Simulation summary

formula & symmetry & method & result \\
\hline
Al₄TiO₈ & C2/m, No. 12 & r²SCAN & bulk over shear modulus 1.79; longitudinal sound speed 9.55 km/s; transverse sound speed 5.40 km/s; mean sound speed 6.01 km/s; Debye temperature 826 K; minimum lattice thermal conductivity 2.4 W/(m K) \\
PaPu₆O₁₂ & R-3, No. 148 & r²SCAN & magnetisation 1.16 T; spin polarisation at Fermi level 100 % \\
Y₂Cu₃Ga₅ & P-4m2, No. 115 & r²SCAN & electrons per atom (filled shells, Ga 4p) 2.5; band centre from the Fermi level (filled shells, Ga 4p) -3.19 eV \\
Lu4Sc2C3S3 & C2/c & r²SCAN & r2SCAN gap without the coupling 0.08 eV \\
silver metaborate & I-42d, No. 122 & r²SCAN & bulk modulus 209 GPa \\
YRuBN & P4/nmm, No. 129 & r²SCAN & electrons per atom (filled shells, N 2p) 4.1; band centre from the Fermi level (filled shells, N 2p) -4.46 eV \\
La2AuInSe5 & Cmc21 & r²SCAN+rVV10 & electrons per atom (filled shells, La 5d) 1.8; electrons per atom (filled shells, La 4f) 0.2; band centre from the valence band top (filled shells, La 4f) -1.56 eV; electrons per atom (filled shells, Au 5d) 9.6; band centre from the valence band top (filled shells, Au 5d) -3.72 eV; electrons per atom (filled shells, In 5s) 1.0 \\
Sc4SbAsTe2 & P2/m & r²SCAN & computed band gap with spin-orbit coupling 0.00 eV \\
La2Zn4GaSi3 & P-4m2 & r²SCAN & plasma frequency 3.99 eV; rms Fermi velocity 7.53 ×10⁵ m/s; resistivity times mean free path 24.8 ×10⁻¹⁶ Ω m²; lowest plasma frequency 2.49 eV; highest plasma frequency 4.56 eV; resistivity times mean free path along best axis 19.9 ×10⁻¹⁶ Ω m² \\
Hf6RuN & P-1 & r²SCAN & mean Bader basin volume (Hf) 18.2 Å³; mean Bader basin volume (Ru) 28.2 Å³; mean Bader basin volume (N) 11.5 Å³ \\
ZrIrPdSn & F-43m & r²SCAN & nearest neighbours (Ir–Sn) 2.84 Å; nearest neighbours (Zr–Ir) 2.84 Å; nearest neighbours (Zr–Pd) 2.84 Å \\
MnPt₅Si & P4/mmm, No. 123 & r²SCAN & computed band gap with spin-orbit coupling 0.00 eV \\
CaPdZn₂Ge & Imm2, No. 44 & r²SCAN & plasma frequency 5.48 eV; rms Fermi velocity 6.75 ×10⁵ m/s; resistivity times mean free path 11.7 ×10⁻¹⁶ Ω m²; lowest plasma frequency 5.03 eV; highest plasma frequency 5.83 eV; resistivity times mean free path along best axis 10.9 ×10⁻¹⁶ Ω m² \\
TiTaMnRu & F-43m, No. 216 & r²SCAN & formation energy -0.43 eV per atom \\
LiPuSnCl6 & P-31c & r²SCAN+U & volume 27.4 Å³ per atom \\
CdCl₆ & P-1, No. 2 & r²SCAN+rVV10 & formation energy -0.68 eV per atom \\